r²SCAN+rVV10 predicts that Ir2HgTe (space group P-6m2) has a net spin moment of 0.0 μ_B/atom. r2SCAN gives SrZn(CN2)2 (space group Cmcm) a net spin moment of 0.0 μ_B/atom. r2SCAN predicts that magnesium monoxide has a net spin moment of 0.0 μ_B/atom. optB86b-vdW predicts that TeSe2 (space group P-3m1) has a net spin moment of 0.0 μ_B/atom. HSE06+D3 predicts that CuScTe2 (space group C2/m) has a net spin moment of 0.0 μ_B/atom. r²SCAN+rVV10 gives YTeCl (space group Pmmn) a net spin moment of 0.0 μ_B/atom. r2SCAN predicts that YGeS (space group P4/nmm) has a net spin moment of 0.0 μ_B/atom. PBEsol gives Pd6Tl2B (space group Fm-3m) a net spin moment of 0.0 μ_B/atom. r2SCAN predicts that BeB (space group P213) has a net spin moment of 0.0 μ_B/atom. r2SCAN predicts that ScPtCu4 (space group F-43m) has a net spin moment of 0.0 μ_B/atom. r2SCAN predicts that NaTaWS4 (space group Pmma) has a net spin moment of 0.0 μ_B/atom. r2SCAN predicts that NaBiSb2Te2 (space group P3m1) has a net spin moment of 0.0 μ_B/atom.